First-principles data

Calculations on C15 Mo2Zr [Fd-3m] (at 10 GPa) with r2SCAN yield an e-ph coupling constant of 0.290 and an electron mean free path at 300 K of 10.34 nm. With PBEsol, we obtain for gold (Au) [Fm-3m] (-1.5% biaxial strain in the (110) plane) an e-ph coupling constant of 0.164 and an electron mean free path at 300 K of 37.03 nm. In the lab, unstrained Au (Fm-3m) shows an electron–phonon coupling constant of 0.13 (femtosecond pump-probe reflectivity). With PBEsol, we obtain for bcc metallic lithium (started as bcc) an e-ph coupling constant of 0.456 and an electron mean free path at 300 K of 11.48 nm. Measurements on Li (phase not stated) find an electron–phonon coupling constant of 0.41 (empirical, from tunnelling, Tc and specific heat). Calculations on B11 CuTi (-1.2% biaxial strain in the (110) plane) with r2SCAN yield an e-ph coupling constant of 0.293 and an electron mean free path at 300 K of 6.719 nm. Calculations on B2 RuSc with r2SCAN yield an e-ph coupling constant of 0.370 and an electron mean free path at 300 K of 11.07 nm. With PBEsol, we obtain for NaTl-type GaLi (remark: doubtful) an e-ph coupling constant of 0.297 and an electron mean free path at 300 K of 23.74 nm. Calculations on nickel monoboride (NiB) [Cmcm] (at 12 GPa) with PBEsol yield an e-ph coupling constant of 0.213 and an electron mean free path at 300 K of 13.03 nm. With PBEsol, we obtain for Ag3Sn [Pm-3m] an e-ph coupling constant of 0.374 and an electron mean free path at 300 K of 13.35 nm. With PBEsol, we obtain for fluorite-type Ga2Au (on the lattice of PtGa2) an e-ph coupling constant of 0.465 and an electron mean free path at 300 K of 13.48 nm. As measured, unstrained Ga2Au (fluorite, Fm-3m) has an electron–phonon coupling constant of 0.442 (single crystal, by McMillan's formula, from measured Tc, assuming mu* = 0.1). With r2SCAN, we obtain for hexagonal magnesium diboride (-1.5% uniaxial strain along [11-20], other dimensions held) an e-ph coupling constant of 0.661 and an electron mean free path at 300 K of 19.14 nm. Measurements on unstrained MgB2 (P6/mmm) find an electron–phonon coupling constant of 0.9 (by McMillan's formula, from measured Tc and average phonon energy, mu* = 0.1 assumed). Calculations on β-lithium aluminide (-1% uniaxial strain along [110]) with PBEsol yield an e-ph coupling constant of 0.273 and an electron mean free path at 300 K of 12.27 nm. With PBEsol, we obtain for Pt [Fm-3m] (-2.4% uniaxial strain along [110]) an e-ph coupling constant of 0.547 and an electron mean free path at 300 K of 6.092 nm. In the lab, unstrained Pt (Fm-3m) shows an electron–phonon coupling constant of 0.6 (empirical, from tunnelling, Tc and specific heat). With PBEsol, we obtain for B2 CuPd (at 5 GPa) an e-ph coupling constant of 0.110 and an electron mean free path at 300 K of 28.20 nm. With PBEsol, we obtain for rock-salt hafnium mononitride [Fm-3m] (-3.6% biaxial strain in the (110) plane, other dimensions held) an e-ph coupling constant of 0.621 and an electron mean free path at 300 K of 7.805 nm. Calculations on Ag2Na [Fd-3m] with PBEsol yield an e-ph coupling constant of 0.181 and an electron mean free path at 300 K of 27.14 nm. Calculations on W7Ti [Im-3m] with PBEsol (remark: doubtful) yield an e-ph coupling constant of 0.191.